Calculated properties

According to HSE06 ΔSCF on r2SCAN geometries, S on C's site next to interstitial N in 4H-SiC in P63mc (4H polytype, charge -1, on the C site with 4 Si at 1.88 to 1.90 Å, atom: N with 4 Si at 1.76 to 1.82 Å, part of the defect) (remark: such values missed their lab check) has a ΔEB(N 1s) relative to N_C (q = +1) of -5.03 eV.

According to r2SCAN ΔSCF on r2SCAN+rVV10 geometries, an N atom (in C10H31N5Ta; bonded to H, 2 C and Ta; donating an H bond to O) of reacted Ta(NMe2)5 (turned into C10H31N5Ta (with H from the slab, on Hf and O)) on hydroxylated m-HfO₂(-111) with terminal and bridging OH coverages of 2.3 and 2.3 nm⁻² (surface coverage 0.76 nm⁻²) (remark: not checked against measurements; other products may be lower) has a N 1s core-level shift vs. N bonded to 2 C and Ta in gas-phase Ta(NMe2)5, averaged over 5 such atoms of 1.74 eV, a ΔEIS(N 1s) relative to N bonded to 2 C and Ta in gaseous Ta(NMe2)5, averaged over 5 such atoms of 2.03 eV and a ΔBE_FS(N 1s) vs. N bonded to 2 C and Ta in gas-phase Ta(N(CH3)2)5, averaged over 5 such atoms of -0.29 eV.

At the r2SCAN ΔSCF on r2SCAN+rVV10 geometries level, an N atom (bonded to 2 C and Zr) of intact adsorbed Zr(NEtMe)4 on bare, distorted (100) surface of cubic TaN (surface coverage 0.65 nm⁻²) (remark: not checked against measurements; the thin slab distorts; the surface is metastable, as it has a lower form; the slab is probably too thin, so it may be 0.4 eV off; the hole is probably overscreened in this small cell; a charge-transfer final state, so the main line may lie higher) shows a core-level N 1s binding-energy shift (relative to N bonded to 2 C and Zr in gaseous Zr(NEtMe)4, after adding the adsorbate-free surface's work function) of -0.61 eV and a final-state (screening) part of the N 1s shift (relative to N bonded to 2 C and Zr in gaseous Zr(NEtMe)4, after adding the adsorbate-free surface's work function) of -1.50 eV.

According to HSE06 ΔSCF on r2SCAN geometries, a defect pair of an aluminum-on-boron substitution and a nitrogen-on-boron antisite defect in h-BN in No. 194 (at the measured lattice, charge 0, atom: N with 2 B at 1.40 to 1.41 Å and 1 Al at 1.75 Å, 1.7 Å from the defect) (remark: such values missed their lab check) has a ΔBE(N 1s) vs. defect-free bulk of -1.30 eV.

According to HSE06 ΔSCF on r2SCAN+rVV10 geometries, an N atom (in C8H25HfN4; bonded to H, 2 C and Hf; donating an H bond to O) of reacted Hf(NMe2)4 (turned into C8H25HfN4 (with H from the slab, on In and O)) on hydroxylated (111)-oriented slab of bixbyite In₂O₃ with 3.4 bridged OH groups per nm² (surface coverage 0.56 nm⁻²) (remark: not checked against measurements; other products may be lower) has a ΔEB(N 1s) vs. N bonded to 2 C and 1 Hf in Hf(NMe2)4(g) of 0.56 eV.

At the PBEsol ΔSCF on r2SCAN geometries level, a defect pair of a lithium-on-gallium substitution and a tin-on-gallium substitution in α-GaN (charge -1, atom: N with 2 Ga at 1.90 Å, 1 Sn at 1.99 Å and 1 Li at 2.05 Å, 2.0 Å from the defect) (remark: such values missed their lab check) shows a ΔBE(N 1s) vs. defect-free bulk of -0.88 eV.

At the HSE06 ΔSCF level, an N atom (bonded to 3 Si at 1.72 to 1.79 Å; 3.2 Å from the defect's centre; 0.9 Å into the amorphous SiO2 from the interface) at an N vacancy with added Cl (charge +2; 1.9 Å into the amorphous SiO2 from the interface) in a stack of SiO₂-covered Si₃N₄ (remark: atoms' shifts narrowly missed their lab check; one small model of the interface; atoms move off their sites; includes this model's interface dipole) shows a N 1s CLS vs. mean BE inside defect-free a-Si₃N₄ of 2.37 eV.

According to PBEsol ΔSCF on r2SCAN+rVV10 geometries, an N atom (bonded to 2 C and Si) of intact adsorbed SiH3(NiPr2) on clean Ge(100)-p(2×2) with buckled dimers (surface coverage 0.78 nm⁻²) (remark: not checked against measurements) has a N 1s CLS (reference: N bonded to 2 C and Si in SiH₃(NiPr₂) gas) of -0.30 eV.

According to PBEsol ΔSCF on r2SCAN geometries, a defect pair of a hafnium-on-silicon substitution and a phosphorus-on-silicon substitution in β-Si₃N₄ in No. 176 (charge -1, atom: N with 1 P at 1.62 Å, 1 Si at 1.69 Å and 1 Hf at 2.04 Å, 1.6 Å from the defect) (remark: such values missed their lab check) has a N 1s core-level shift relative to the same site in the perfect crystal of -0.69 eV and a ΔEB(N 1s) relative to the perfect-crystal N site average of -0.98 eV.

At the HSE06 ΔSCF level, an N atom (bonded to 1 Ge at 1.90 Å and 3 Ga at 1.98 to 2.00 Å; bonded to the added Ge; 1.5 Å into the GaN from the interface at the Ga face (0001) of GaN) at a Ga dangling bond (backed by three N) with Ge in place of the Ga (charge +1; spin moment 1 μB; 0.9 Å into the GaN from the interface at the Ga face (0001) of GaN) in a stack of Al₂SiO₅ on (0001)-oriented GaN (remark: atoms' shifts narrowly missed their lab check; one small model of the interface; the mean of any spin-split line) shows a ΔEB(N 1s) with respect to the mean EB inside the GaN without the defect of 0.92 eV.

According to HSE06 ΔSCF on r2SCAN+rVV10 geometries, an N atom (in C8H19N2OW; bonded to C and W, and to Ga of the surface) of the adsorbed product of the step O-W(NtBu)2(NMe2)* + H2O → O-W(NtBu)2(OH)* + HNMe2 (earlier: W(NtBu)2(NMe2)2 binds at O-H and loses NMe2 as HNMe2) on amorphous InGaZnO₄ bearing 6.9 OH groups per square nanometer (surface coverage 0.86 nm⁻²) (remark: not checked against measurements; one small patch, and a learned potential made the glass; the surface is metastable, as it has a lower form; the product may have lower forms) has a core-level N 1s binding-energy shift (relative to N bonded to C and W in gaseous W(NtBu)2(NMe2)2) of 0.11 eV.

At the r2SCAN ΔSCF on r2SCAN+rVV10 geometries level, an N atom (in C4H12N2Sn; bonded to 2 C and Sn; accepting an H bond from O) of the adsorbed product of the step O-H* + O-Sn(NMe2)3* → (O)2Sn(NMe2)2* + HNMe2 (earlier: Sn(NMe2)4 binds at O-H and loses NMe2 as HNMe2) on hydroxylated rutile SnO2(110), with 4.7 terminal OH and 4.7 bridging OH per nm² (coverage 0.78 per nm²) (remark: not checked against measurements; the product may have lower forms) shows a N 1s BE shift vs. N bonded to 2 C and Sn in Sn(NMe2)4(g) of 0.79 eV, an initial-state N 1s CLS (ref.: N bonded to 2 C and Sn in gas-phase Sn(NMe2)4) of 1.92 eV and a final-state component of the N 1s XPS shift relative to N with 2 C and Sn neighbors in gaseous tetrakis(dimethylamido)tin of -1.13 eV.

At the r2SCAN ΔSCF on r2SCAN+rVV10 geometries level, an N atom (in H3N2; bonded to 2 H and N, and to Pt of the surface) of the adsorbed product of the step N2H4 → NHNH2* + H* (N2H4 dissociates at a bond to H) on Pt(111) (clean surface) (surface coverage 0.94 nm⁻²) (remark: not checked against measurements; the program warned about the relaxation's electronic state; the product may have lower forms) shows a vacuum-referenced N 1s binding-energy shift (work function of the adsorbate-free surface added) vs. gas-phase N₂H₄ (N bonded to 2 H and N) of 0.48 eV, a N 1s XPS shift, initial-state part (ref. N bonded to 2 H and 1 N in N₂H₄ gas, Φ of adsorbate-free surface added) of 4.29 eV and a final-state contribution ΔE_final to the N 1s BE shift from N bonded to 2 H and N in gaseous N₂H₄ (vacuum-referenced by adding the adsorbate-free surface's work function) of -3.81 eV.

According to PBEsol ΔSCF on r2SCAN+rVV10 geometries, an N atom (bonded to 2 C and Hf; one of 2 alike) of intact adsorbed Hf(NMe2)4 on bare GaAs(110) surface (surface coverage 0.74 nm⁻²) (remark: not checked against measurements) has a ΔEB(N 1s) vs. N bonded to 2 C and 1 Hf in Hf(NMe2)4(g) of 0.17 eV.

According to HSE06 ΔSCF on r2SCAN geometries, a defect pair of a lithium-on-aluminum substitution and a scandium-on-aluminum substitution in wurtzite AlN (charge -2, atom: N with 2 Al at 1.80 Å, 1 Sc at 1.96 Å and 1 Li at 2.05 Å, 2.0 Å from the defect) (remark: such values missed their lab check) has a ΔBE(N 1s) vs. defect-free bulk of -2.37 eV.

At the r2SCAN ΔSCF on r2SCAN+rVV10 geometries level, an N atom (bonded to 2 C, and to Ga of the surface) of intact adsorbed pyridine on bare In₀.₅Ga₀.₅As(110) surface (surface coverage 0.69 nm⁻²) (remark: not checked against measurements; the alloy is an ordered stand-in; less sure, as electrons probably drifted into a level that the hole pulls down) shows a N 1s XPS binding-energy shift relative to N bonded to 2 C in gas-phase py of 0.16 eV and a final-state (screening) part of the N 1s shift (relative to N bonded to 2 C in gaseous pyridine) of -2.43 eV.

At the RPBE ΔSCF on r2SCAN+rVV10 geometries level, an N atom (in C8H24N4Ta; bonded to 2 C and Ta, and to Mo of the surface) of reacted Ta(NMe2)5 (split into C8H24N4Ta (on Mo and O) and C2H6N (on Mo)) on Mo(110), with half a layer of O in threefold hollows (2×1) (coverage 0.89 per nm²) (remark: not checked against measurements; other products may be lower) shows a core-level N 1s binding-energy shift (relative to N bonded to 2 C and Ta in gaseous Ta(NMe2)5, a mean over 5 such atoms, after adding the adsorbate-free surface's work function) of 0.76 eV.

At the r2SCAN ΔSCF on r2SCAN+rVV10 geometries level, an N atom (bonded to N and O, and to Co of the surface) of intact adsorbed N2O on Co(0001) (clean surface) (surface coverage 1.19 nm⁻²) (remark: not checked against measurements; at best metastable, as a reacted form is lower) shows a core-level N 1s binding-energy shift (relative to N bonded to N and O in gaseous N2O, after adding the adsorbate-free surface's work function) of -8.41 eV, an initial-state part of the N 1s shift (relative to N bonded to N and O in gaseous N2O, after adding the adsorbate-free surface's work function) of -2.84 eV and a final-state (screening) part of the N 1s shift (relative to N bonded to N and O in gaseous N2O, after adding the adsorbate-free surface's work function) of -5.57 eV.

According to RPBE ΔSCF on r2SCAN+rVV10 geometries, an N atom (bonded to C and W) of intact adsorbed W(NtBu)2(NMe2)2 on Cu(111) (clean surface) (surface coverage 0.67 nm⁻²) (remark: not checked against measurements; a charge-transfer final state, so the main line may lie higher) has a core-level N 1s binding-energy shift (relative to N bonded to C and W in gaseous W(NtBu)2(NMe2)2, after adding the adsorbate-free surface's work function) of -0.05 eV.

At the r2SCAN ΔSCF level, an N atom (bonded to 5 Ti at 2.01 to 2.11 Å; 2.2 Å from the defect's centre; 2.0 Å into the electrode from the electrode's outer plane) at a Ti vacancy (4.2 Å into the electrode from the electrode's outer plane) in a stack of metal-insulator-metal stack of monoclinic (010) HfO₂ with (001) TiN electrodes (remark: atoms' shifts narrowly missed their lab check; one small model of the interface; the stack has a lower, rebuilt form) shows a ΔEB(N 1s) relative to the same atom in the defect-free system of -0.60 eV.

According to HSE06 ΔSCF, an N atom (bonded to 1 H at 1.02 Å and 2 Si at 1.72 to 1.74 Å; bonded to the added H; 0.1 Å into the amorphous Si3N4 from the interface) at interstitial H (charge +1; 0.9 Å into the amorphous Si3N4 from the interface) in a stack of Si3N4 on Si(001) (remark: atoms' shifts narrowly missed their lab check; one small model of the interface; a bond of the stack has broken) has a ΔEB(N 1s) relative to the same atom in the defect-free system of 0.72 eV.

According to r2SCAN ΔSCF on r2SCAN+rVV10 geometries, an N atom (bonded to 2 H and C, and to Si of the surface) of intact adsorbed tBuNH2 on bare NiSi(010), in the setting Pnma, whose b is the shortest axis (coverage 0.89 per nm²) (remark: not checked against measurements; the thin slab distorts; the surface is metastable, as it has a lower form) has a core-level N 1s binding-energy shift (relative to N bonded to 2 H and C in gaseous tBuNH2, after adding the adsorbate-free surface's work function) of 0.80 eV, an initial-state part of the N 1s shift (relative to N bonded to 2 H and C in gaseous tBuNH2, after adding the adsorbate-free surface's work function) of 3.79 eV and a final-state (screening) part of the N 1s shift (relative to N bonded to 2 H and C in gaseous tBuNH2, after adding the adsorbate-free surface's work function) of -2.99 eV.

According to RPBE ΔSCF on r2SCAN+rVV10 geometries, an N atom (bonded to 2 C and Ta) of intact adsorbed Ta(NtBu)(NEt2)3 on bare C54-TiSi2(001) (coverage 0.64 per nm²) (remark: not checked against measurements; the thin slab distorts; the surface is metastable, as it has a lower form; partly dissociated, with a bond stretched by over 18%; at best metastable, as a reacted form is lower; a bond of the surface opens; a charge-transfer final state, so the main line may lie higher) has a core-level N 1s binding-energy shift (relative to N bonded to 2 C and Ta in gaseous Ta(NtBu)(NEt2)3, after adding the adsorbate-free surface's work function) of -1.10 eV.

According to all-electron r2SCAN ΔSCF on r2SCAN+rVV10 geometries, an N atom (bonded to 2 H and N) of gaseous 1,1-dimethylhydrazine (Me2NNH2) (isolated molecule) has a N 1s binding energy shift relative to N bonded to 3 H in gas-phase NH₃ of 0.00 eV.